According to DFT-r2SCAN, a Zn atom (bonded to 5 O; 3.61 Å from the defect) at interstitial H (charge -1; as H on metal; nearest metals In at 1.8 Å, In at 2.9 Å, Zn at 3.3 Å, In at 3.4 Å and Zn at 3.5 Å) in low-density a-InGaZnO4 model with ρ = 5.24 g·cm⁻³ (remark: not checked against measurements; a learned potential made the glass; usually not the lowest form at this charge; without the cell's charged background, about 0.2 eV higher per unit of positive charge; with the core hole its sign may differ) has an initial-state Zn 1s core-level binding energy shift relative to the Zn average in the defect-free film of -0.21 eV and an initial-state chemical shift of the Zn 1s XPS binding energy from the same atom's defect-free value of -0.25 eV.